CdTe0.6875Se0.3125/InSb interface, pseudomorphic on CdTe0.6875Se0.3125(110); HSE06 + spin-orbit coupling; hole barrier from the first layer into the second: -1.01 eV; computed first layer's gap: 1.13 eV
Mg<sub>0.0625</sub>Zn<sub>0.9375</sub>Se/Al<sub>0.25</sub>In<sub>0.75</sub>P interface, pseudomorphic on In<sub>0.75</sub>Ga<sub>0.25</sub>P(110); HSE06 + spin-orbit coupling; hole barrier from the first layer into the second: -0.366 eV; computed first layer's gap: 2.16 eV; computed second layer's gap: 1.96 eV
PbGeO<sub>3</sub>/NaSbO<sub>3</sub> interface, pseudomorphic on SrGeO<sub>3</sub>(001); a dielectric-dependent hybrid + spin-orbit coupling; hole barrier from the first layer into the second: 1.94 eV; computed first layer's gap: 0.864 eV; computed second layer's gap: 4.03 eV
Ga<sub>0.75</sub>In<sub>0.25</sub>N/Ga<sub>0.875</sub>In<sub>0.125</sub>N interface, pseudomorphic on GaN(10−10); HSE06 + spin-orbit coupling (remark: this method failed a lab check: barrier for holes); hole barrier from the first layer into the second: 0.0539 eV
Cd<sub>0.25</sub>Mg<sub>0.75</sub>S<sub>0.8125</sub>Se<sub>0.1875</sub>/AlAs interface, pseudomorphic on Ge(110); HSE06 + spin-orbit coupling; hole barrier from the first layer into the second: -1.65 eV; computed first layer's gap: 3.46 eV; computed second layer's gap: 1.97 eV
LaScO3/Sr0.5Pb0.5Sn0.5Ge0.5O3 on LaScO3(001); a dielectric-dependent hybrid + spin-orbit coupling; hole barrier from the first layer into the second: -0.410 eV; computed first layer's gap: 6.17 eV; computed second layer's gap: 2.38 eV
Y<sub>0.5</sub>La<sub>0.5</sub>LuO<sub>3</sub>/SrSnO<sub>3</sub> interface, pseudomorphic on La<sub>0.5</sub>Bi<sub>0.5</sub>In<sub>0.5</sub>Lu<sub>0.5</sub>O<sub>3</sub>(001); a dielectric-dependent hybrid + spin-orbit coupling; hole barrier from the first layer into the second: 0.976 eV; computed first layer's gap: 6.40 eV; computed second layer's gap: 3.88 eV
ZnO/Zn0.9375Cd0.0625O interface, pseudomorphic on Zn0.9375Cd0.0625O(10−10); HSE06 + spin-orbit coupling (remark: this method failed a lab check: barrier for holes); hole barrier from the first layer into the second: 0.0125 eV
PbTiO<sub>3</sub>/NaSbO<sub>3</sub> interface, pseudomorphic on LSAT(001); a dielectric-dependent hybrid + spin-orbit coupling; hole barrier from the first layer into the second: 2.21 eV; computed first layer's gap: 2.30 eV; computed second layer's gap: 3.64 eV
β-Ga1.5In0.5O3/β-Ga1.75In0.25O3 interface, pseudomorphic on β-Ga1.75In0.25O3(−201); a dielectric-dependent hybrid + spin-orbit coupling (remark: this method failed a lab check: barrier for holes); hole barrier from the first layer into the second: 0.144 eV
Ge/Zn<sub>0.25</sub>Mg<sub>0.75</sub>S<sub>0.75</sub>Se<sub>0.25</sub> interface, pseudomorphic on GaAs(110); HSE06 + spin-orbit coupling; hole barrier from the first layer into the second: 2.68 eV; computed first layer's gap: 0.711 eV; computed second layer's gap: 3.69 eV
MgSe/In0.75Al0.25P on In0.3125Ga0.6875As(110); HSE06 + spin-orbit coupling; hole barrier from the first layer into the second: -1.19 eV; computed first layer's gap: 3.50 eV; computed second layer's gap: 1.94 eV